First-principles data

Q: What does r2SCAN give for TaNb3Fe4Ru4Al4 [P-43m, No. 215]?
A: The net moment is 0.00 μB/atom.

Q: What does r2SCAN give for Re2B3 [P63/mmc, No. 194]?
A: The net moment is 0.00 μB/atom.

Task: estimate the r2SCAN result for Sc4AsSe4 [I4/m, No. 87].
Answer: net moment 0.00 μB/atom

Task: estimate the r2SCAN result for Ca2MoH6 [Fm-3m, No. 225].
Answer: net moment 0.22 μB/atom

Task: estimate the r2SCAN result for Ca4Be3Au2N4 [Amm2].
Answer: net moment 0.00 μB/atom

Q: What does r2SCAN give for Co2SeS3 [P21]?
A: The net moment is 0.33 μB/atom.

Q: What does r²SCAN+rVV10 give for Cs6Ag3Ta2AsTe4S8 [Fddd, No. 70]?
A: The net moment is 0.00 μB/atom.

Task: estimate the r2SCAN result for SrIr2BeB [C2/c].
Answer: net moment 0.00 μB/atom

Task: estimate the r²SCAN+rVV10 result for CaAg2Cd10 [Fmmm, No. 69].
Answer: net moment 0.00 μB/atom

Q: What does PBEsol give for Y5GaS4 [Cmcm, No. 63]?
A: The net moment is 0.00 μB/atom.

Task: estimate the HSE06 result for Ca3PbO4 [I4/mmm].
Answer: net moment 0.00 μB/atom

Task: estimate the r2SCAN result for NbMoB4 [P6/mmm, No. 191].
Answer: net moment 0.00 μB/atom